First-principles data

bcc Mo(100) under a graphene monolayer, 159 Å² surface cell / r2SCAN + Boltzmann transport (remark: this method missed its lab check; the bare face reconstructs in this cell) / diffuse scattering fraction 1 - p (0 for specular scattering): 0.737 / resistivity size-effect coefficient per surface, Δρ × t, thick-film limit: 9.43 μΩ cm nm
hcp Ru(10-10) roughened by a half-monolayer strip of its own atoms between two straight steps, cut with its top layer 0.78 Å above the next, steps about 12.8 Å apart, 69 Å² surface cell / r2SCAN + Boltzmann transport (remark: this method missed its lab check) / diffuse scattering fraction 1 - p (0 for specular scattering): 0.564 / (ρ_film − ρ0)·t/2 for a thick film with two identical surfaces, averaged over current directions: 3.82 μΩ cm nm / surface-induced resistivity increment times thickness, Δρs·d, per surface (thick film, step-parallel transport along [1-210]): 3.66 μΩ cm nm / size-effect resistivity increase × thickness for one surface (thick film, J ∥ [0001], J ⊥ steps): 3.95 μΩ cm nm
hcp ruthenium (10-10) surface beneath a thin melt-quenched layer of RuO₂, 42 at./nm² overlayer, 2-sample average, termination with as-cut d12 = 0.78 Å, surface cell A = 92 Å² / PBEsol + Boltzmann transport (remark: the same calculation in r2SCAN missed its lab check; a learned potential made the layer) / diffuse scattering fraction 1 - p (0 for specular scattering): 0.780 / (ρ_film − ρ0)·t/2 for a thick film with two identical surfaces, averaged over current directions: 5.29 μΩ cm nm / surface-scattering contribution to the resistivity–thickness product per surface, thick-film limit, current along [1-210]: 7.19 μΩ cm nm / surface-scattering contribution to the resistivity–thickness product per surface, thick-film limit, current along [0001]: 3.40 μΩ cm nm
D022 Al3Hf(112) roughened by 0.5 monolayer of its own atoms on random lattice sites, averaged over 2 configurations, surface cell area 116 Å² / r2SCAN + Boltzmann transport (remark: this method missed its lab check on pure metals) / diffuse scattering fraction 1 - p (0 for specular scattering): 0.873 / (ρ_film − ρ0)·t/2 for a thick film with two identical surfaces, averaged over current directions: 23.14 μΩ cm nm / surface-scattering contribution to the resistivity–thickness product per surface, thick-film limit, current along [11-1]: 27.10 μΩ cm nm / surface-scattering contribution to the resistivity–thickness product per surface, thick-film limit, current along [1-10]: 19.17 μΩ cm nm
C1-structure NiSi₂(111) with Si termination and one S adatom per simulation cell, cleavage plane chosen to leave the surface layer 0.78 Å above the adjacent (Ni) layer, 151 Å² in-plane cell / LAK + Boltzmann transport (remark: the same calculation in r2SCAN missed its lab check on pure metals) / diffuse scattering fraction 1 - p (0 for specular scattering): 0.529 / resistivity size-effect coefficient per surface, Δρ × t, thick-film limit: 16.58 μΩ cm nm / diffuse-scattering cross-section of a single defect: 2.9 Å² / rise in ρd above the clean-surface value, normalised to one defect per nm²: 0.90 μΩ cm nm
Pd/Si-terminated Fe2P-type Pd2Si(0001) roughened by 0.5 monolayer of its own atoms on random lattice sites, mean of 2 samples, cut with its top layer 1.75 Å above the next (Pd/Si) layer, termination variant 1, 145 Å² surface cell / r2SCAN + Boltzmann transport (remark: this method missed its lab check on pure metals) / diffuse scattering fraction 1 - p (0 for specular scattering): 0.713 / resistivity size-effect coefficient per surface, Δρ × t, thick-film limit: 35.56 μΩ cm nm
bcc molybdenum (211) surface beneath a thin MoO₂ film quenched from the melt, 41×10¹⁸ atoms/m² layer, arithmetic mean of 2 samples, lateral supercell area 146 Å² / LAK + Boltzmann transport (remark: the same calculation in r2SCAN missed its lab check; a learned potential made the layer; a lower electronic state was found but not used) / diffuse scattering fraction 1 - p (0 for specular scattering): 0.691 / (ρ_film − ρ0)·t/2 for a thick film with two identical surfaces, averaged over current directions: 8.19 μΩ cm nm / surface-scattering contribution to the resistivity–thickness product per surface, thick-film limit, current along [1-1-1]: 6.74 μΩ cm nm / surface-scattering contribution to the resistivity–thickness product per surface, thick-film limit, current along [01-1]: 9.64 μΩ cm nm
Al-terminated CsCl-type RuAl(100) with one adsorbed O atom per cell, 142 Å² surface cell / r2SCAN + Boltzmann transport (remark: this method missed its lab check on pure metals; a wider cell would probably scatter more) / diffuse scattering fraction 1 - p (0 for specular scattering): 0.171 / resistivity size-effect coefficient per surface, Δρ × t, thick-film limit: 1.43 μΩ cm nm / diffuse-scattering cross-section of a single defect: 22.4 Å² / rise in ρd above the clean-surface value, normalised to one defect per nm²: 1.87 μΩ cm nm